Q: What does r2SCAN meta-GGA give for AlCNSi (P3m1)?
A: The magnetic moment per atom is 0.00 Bohr magnetons per atom.

Task: estimate the r2SCAN meta-GGA result for V2GeC (P63/mmc).
Answer: magnetic moment per atom 0.00 Bohr magnetons per atom

Q: What does r2SCANh give for ilmenite LiNbO3?
A: The magnetic moment per atom is 0.00 Bohr magnetons per atom.

Q: What does r2SCAN meta-GGA give for CaCdSn (P-62m)?
A: The magnetic moment per atom is 0.00 Bohr magnetons per atom.

Q: What does r2SCANh give for Mg2O4Ti (P4_122)?
A: The magnetic moment per atom is 0.00 Bohr magnetons per atom.

Task: estimate the r2SCAN meta-GGA result for SrSi2 (P4332).
Answer: magnetic moment per atom 0.00 Bohr magnetons per atom

Task: estimate the r2SCAN meta-GGA result for Ca5O13V3 (P6_3/m).
Answer: magnetic moment per atom 0.00 Bohr magnetons per atom

Task: estimate the HSE06 hybrid DFT result for β-La2O6W.
Answer: magnetic moment per atom 0.00 Bohr magnetons per atom

Task: estimate the HSE06 hybrid DFT result for wolframite-type NbO4Sc.
Answer: magnetic moment per atom 0.00 Bohr magnetons per atom

Task: estimate the r2SCAN+rVV10 result for La4CoIn (F-43m) (remark: the magnetic order is undecided).
Answer: magnetic moment per atom 0.00 Bohr magnetons per atom

Q: What does HSE06 hybrid DFT give for Ag2CrO4 (Pnma)?
A: The magnetic moment per atom is 0.00 Bohr magnetons per atom.

Task: estimate the r2SCAN+rVV10 result for Ho2Mg (I4/mmm) (remark: 4f moments left out).
Answer: magnetic moment per atom 0.34 Bohr magnetons per atom

Task: estimate the HSE06+D3 result for AlTe (R-3m).
Answer: magnetic moment per atom 0.00 Bohr magnetons per atom

Q: What does r2SCAN meta-GGA give for Ag3NaO2 (Ibam)?
A: The magnetic moment per atom is 0.00 Bohr magnetons per atom.

Task: estimate the HSE06 hybrid DFT result for Li3LaSb2 (P-3m1).
Answer: magnetic moment per atom 0.00 Bohr magnetons per atom

Task: estimate the rev-vdW-DF2 result for AsSe2Te (P1).
Answer: magnetic moment per atom 0.00 Bohr magnetons per atom

Task: estimate the r2SCAN meta-GGA result for BiClMnS2 (Pnma).
Answer: magnetic moment per atom 0.00 Bohr magnetons per atom

Task: estimate the r2SCAN+U result for CrF6Ga (R-3).
Answer: magnetic moment per atom 0.38 Bohr magnetons per atom

Task: estimate the r2SCAN meta-GGA result for Co2O6Zr (P-31m).
Answer: magnetic moment per atom 0.22 Bohr magnetons per atom

Task: estimate the r2SCAN meta-GGA result for Ti6ZnSn (P-6m2).
Answer: magnetic moment per atom 0.01 Bohr magnetons per atom

Task: estimate the r2SCAN+rVV10 result for SbTe (P-3m1).
Answer: magnetic moment per atom 0.00 Bohr magnetons per atom

Task: estimate the r2SCAN meta-GGA result for AgHfNi (I4mm).
Answer: magnetic moment per atom 0.00 Bohr magnetons per atom

Q: What does r2SCAN meta-GGA give for PbTeO3 (P41)?
A: The magnetic moment per atom is 0.00 Bohr magnetons per atom.

Q: What does r2SCAN meta-GGA give for LiPbYb (P-6m2)?
A: The magnetic moment per atom is 0.00 Bohr magnetons per atom.